DFT results

At the DFT-HSE06 level, hexagonal SrNi2Al3 (space group P6/mmm, #191) shows a density of states within about 0.2 eV of the Fermi level of 0.623 states/eV per atom.

According to SevenNet-0 (machine-learned potential), Hf3VN (space group Pm-3m) has a longitudinal speed of sound in a polycrystal of 4.687 km/s, a transverse speed of sound in a polycrystal of 2.335 km/s and an elastic Debye temperature of 298.1 K.

According to r²SCAN+D3(BJ), monoclinic Ga2AlTe3 (space group C2/m, #12) (+1.2% [010] uniaxial strain) (remark: without LO-TO splitting) has a highest zone-center phonon of 378 cm⁻¹.

At the N12 level, orthorhombic calcium disulfide (space group Immm, #71) shows a transverse speed of sound in a polycrystal of 2.503 km/s and an elastic Debye temperature of 296.4 K.

According to PET-OMAD-S (machine-learned potential), SnGeSi6 (space group P-42m) (-1.2% biaxial strain in the (001) plane) has a volume of 22 Å³ per atom.

According to r²SCAN+SOC, Ba3CaSn2Bi2 (space group Fmmm) (remark: doubtful: it includes the strain energy of another functional's geometry) has an energy of mixing from Ca2SnBi and Ba2SnBi in the P4/mmm structure of 41.36 meV/atom.

At the PET-OMAD-S (machine-learned potential) level, rhombohedral YLiSTe (space group R-3m, #166) shows a volume of 24 Å³ per atom.

According to HISS, half-Heusler TiIrAs (space group F-43m) (at 2 GPa) (remark: without LO-TO splitting) has a highest zone-center phonon of 276 cm⁻¹.